First-principles data

According to DFT (r2SCAN), an O atom (bonded to 2 In and 1 Zn; to 2 In, 1 Ga and 1 Zn without the defect; 2.53 Å from the defect) at an O vacancy (charge 0; the missing O was bonded to 1 In, 1 Ga and 2 Zn; nearest metals Ga at 1.7 Å, Zn at 1.8 Å, Zn at 2.3 Å, In at 2.4 Å and Zn at 3.2 Å) in InGaZnO4 in the amorphous phase (remark: not checked against measurements; a learned potential made the glass; with the core hole its sign may differ) has an O 1s BE shift (initial state only) vs. mean O BE of the defect-free film of -0.09 eV and an initial-state oxygen 1s core-electron binding energy minus that of the same atom without the defect of -0.05 eV.